DFT results

Calculations on ordered MgSe0.25Te0.75 in Pmm2 with PET-OMAD-S+D3(BJ) (machine-learned potential) yield a G_H of 10.18 GPa, a Hill-averaged Young's modulus of 28.15 GPa, a Poisson's ratio (Voigt–Reuss–Hill average) of 0.382, a longitudinal sound speed in the polycrystalline material of 3.727 km/s, a speed of sound (shear waves, polycrystal) of 1.628 km/s and a Debye temperature Θ_D from the average sound velocity of 175.8 K.
Calculations on GeBiSb3S7 in P3m1 (at 2 GPa) with PBE0@PBE (remark: doubtful: the step to a band edge, which was taken from another method's bands, may not hold here) yield a computed lowest direct band-gap energy E_dir of 1.097 eV.
With RPBE, we obtain for Ba8Sb4OH2 in I4/mmm (+2.4% biaxial strain parallel to (001)) a computed electronic band gap of 1.07 eV.
With r²SCAN, we obtain for HfLi8O6 in R-3 (remark: doubtful: it includes the strain energy of another functional's geometry) a formation enthalpy of -2.48 eV/atom.